Calculated properties

PET-MAD-S 1.6 (machine-learned potential) gives orthorhombic ZnPt2Y2 (space group Immm) a G_Hill of 38.92 GPa, an aggregate Young's modulus Y (VRH) of 103.9 GPa, a Poisson's ratio (Voigt–Reuss–Hill average) of 0.335, a vL (polycrystal) of 3.908 km s⁻¹, a transverse sound velocity vt of the polycrystalline aggregate of 1.948 km s⁻¹ and a Debye temperature derived from elastic moduli of 237.7 K.
HSE06 hybrid DFT predicts that CaCu2InS4 (space group I-42m) has a lowest zone-centre optic mode frequency (negative when imaginary) of 76.77 cm-1.
DFT (PBEsol) predicts that orthorhombic ordered Hg0.5Mg0.5Se (space group Pmc2_1) (+2.4% (001) biaxial strain) has a strain energy per atom of 7.418 meV per atom and an average in-plane stress (σxx + σyy)/2 (tensile > 0) of 1.774 GPa.
r²SCAN-L predicts that Ti6Ru2Zn3Cd (space group I4mm) has a D(E) averaged from about 0.4 eV below to about 0.4 eV above EF of 0.680 states/eV per atom.